DFT results

At the r²SCAN ΔSCF on r²SCAN+rVV10 geometries level, an O atom (in C3H9O3Si; bonded to O and Si; accepting an H bond from O) of the adsorbed product of the step O-SiMe3* + O3 → O-SiMe2(OOOMe)* (earlier: SiMe3(NMe2) binds at O-H and loses NMe2 as HNMe2) on low-cristobalite SiO$_2$ (101) facet terminated by single silanols at 4.9/nm² (coverage 0.61 per nm²) (remark: its lab check passed, but had no case like this; the product may have lower forms) shows an initial-state contribution to the O 1s core-level shift relative to the substrate peak of 1.61 eV.
According to r²SCAN ΔSCF on r²SCAN+rVV10 geometries, a surface O atom (bonded to O and 2 Hf; 1.5 Å below the adsorbate-free surface's top heavy atom; one of 2 alike) beside reacted XeF2 (split into Xe (on Hf) and 2 × F (on Hf)) on pristine (-111) facet of m-HfO$_2$ (coverage 0.76 per nm²) (remark: its lab check passed, but had no case like this; other products may be lower) has an initial-state contribution to the O 1s core-level shift relative to the substrate peak of 1.57 eV.